Calculated properties

| Crystal | Space group | System | Method | Result | experiment |
|---|---|---|---|---|---|
| Ba4In8AsP7 | P3m1 | carriers: holes | hybrid DFT (HSE06) | m_h* in the lightest direction (HSE06) 0.07 mₑ; largest principal hole effective mass (HSE06) 0.43 mₑ; assured hole density-of-states effective mass (HSE06) 0.22 mₑ; HSE06 hole complexity factor 1.6; assured p-type complexity factor at the HSE06 level 1.6; HSE06 minimum direct VB1–VB2 splitting near the VBM 0.50 eV | - |
| Pd3Se4 | Fd-3m | - | optB86b-vdW | ΔH_f -0.3 eV per atom | - |
| V3SiB4 | Pmmm | - | DFT-PBEsol | compression modulus 270 GPa | - |
| Ta2SrSi4O14 | Cm | gap: HSE06, wavelength: 589, thickness: 500 | r²SCAN with independent particles and HSE06's gap, at 589 nm | real part of the refractive index at 589 nm (provided the direct gap exceeds the photon energy) 1.74; Δn at 589 nm (for hν < direct E_g) 0.096 | - |
| BeScB2 | Cmcm | - | DFT-PBEsol | logarithmic average phonon frequency ω_log 54.2 meV; electron–phonon coupling constant times mean square phonon energy 947 meV² | - |
| Ir3ScH | Pm-3m | - | SCAN | ΔH_f -0.5 eV per atom | - |
| Be4Si | I4/m | - | DFT (r2SCAN) | v_F (rms) 11.58 10⁵ m/s; plasma energy along the a direction 10.18 eV; plasma frequency along the b axis 10.18 eV; plasma frequency for light polarized along c 10.78 eV | - |
| SiO2 | R-3c | - | DFT (r2SCAN) | shear modulus 87 GPa; elastic modulus 214 GPa | SiO2 (amorphous, silica glass): shear modulus 31.2 GPa, Young's modulus 69 GPa (fibre) |